{"formula": "reaction MoCp2* → Mo(cyclo[CCHCHCHCH])(Cp)* + H* on Si-terminated Mo5Si3(110)", "xc": "rev-vdW-DF2", "transition-state C–H bond length for the bond being broken [Å]": 1.65, "TS imaginary mode frequency with a frozen slab (absolute value) [1/cm]": 506, "total net Bader charge of the adsorbed species in the TS geometry [e]": -0.14, "zero-point vibrational energy correction to the forward reaction barrier [eV]": -0.10}
{"formula": "H atom transfer from adsorbed CH₂CH to the Al-terminated NiAl(100) surface, leaving CH₂C*", "xc": "rev-vdW-DF2", "transition-state C–H bond length for the bond being broken [Å]": 1.75, "TS imaginary mode frequency with a frozen slab (absolute value) [1/cm]": 827, "total net Bader charge of the adsorbed species in the TS geometry [e]": -2.36, "zero-point vibrational energy correction to the forward reaction barrier [eV]": -0.13}
{"formula": "the reaction Ir(acac)3* → Ir(CH3C(O)CHC(CH2)O)(acac)2* + H* on Ir(100)", "case": "acac: acetylacetonate", "xc": "rev-vdW-DF2", "transition-state C–H bond length for the bond being broken [Å]": 1.31, "TS imaginary mode frequency with a frozen slab (absolute value) [1/cm]": 318, "total net Bader charge of the adsorbed species in the TS geometry [e]": -0.28, "zero-point vibrational energy correction to the forward reaction barrier [eV]": -0.14}
{"formula": "decomposition step of surface-bound cyclic CH₂CH₂CH₂CH₂CH to cyclic CH₂CH₂CH₂CHCH plus adsorbed H on Hf/N-terminated HfN(100)", "xc": "rev-vdW-DF2", "transition-state C–H bond length for the bond being broken [Å]": 1.83, "TS imaginary mode frequency with a frozen slab (absolute value) [1/cm]": 549, "total net Bader charge of the adsorbed species in the TS geometry [e]": -0.65, "zero-point vibrational energy correction to the forward reaction barrier [eV]": -0.14}
{"formula": "*CH₃CHCHC → *CH₂CHCHC + *H over Co(0001)", "xc": "rev-vdW-DF2", "transition-state C–H bond length for the bond being broken [Å]": 1.49, "TS imaginary mode frequency with a frozen slab (absolute value) [1/cm]": 913, "total net Bader charge of the adsorbed species in the TS geometry [e]": -0.80, "zero-point vibrational energy correction to the forward reaction barrier [eV]": -0.15}
{"formula": "reaction Rh(C2H4)2(acac)* → Rh(CH3C(O)CHC(CH2)O)(C2H4)2* + H* on Rh(211) precovered with 1.7 acac per nm²", "case": "1.78 nm² cell, acac: acetylacetonate", "xc": "rev-vdW-DF2", "transition-state C–H bond length for the bond being broken [Å]": 1.44, "TS imaginary mode frequency with a frozen slab (absolute value) [1/cm]": 622, "total net Bader charge of the adsorbed species in the TS geometry [e]": -0.17, "zero-point vibrational energy correction to the forward reaction barrier [eV]": -0.15}
{"formula": "CH₂CHCHC* → CHCHCHC* + H* on Si-terminated HfSi(210) (b < c < a)", "xc": "rev-vdW-DF2", "transition-state C–H bond length for the bond being broken [Å]": 1.72, "TS imaginary mode frequency with a frozen slab (absolute value) [1/cm]": 1060, "total net Bader charge of the adsorbed species in the TS geometry [e]": -2.28, "zero-point vibrational energy correction to the forward reaction barrier [eV]": -0.18}
{"formula": "dissociation of adsorbed CH₃CCC into adsorbed CH₂CCC and H on the Co/Si-terminated CoSi₂(110) surface", "xc": "rev-vdW-DF2", "transition-state C–H bond length for the bond being broken [Å]": 1.66, "TS imaginary mode frequency with a frozen slab (absolute value) [1/cm]": 837, "total net Bader charge of the adsorbed species in the TS geometry [e]": -1.59, "zero-point vibrational energy correction to the forward reaction barrier [eV]": -0.14}